Q: What does rev-vdW-DF2 give for atomic H adsorbed on Ru(0001) precovered with 1.9 PhEt per nm² (1.59 nm² cell, PhEt: ethylbenzene)?
A: The d_min(H–Ru), adsorbate H to surface Ru is 1.88 Å.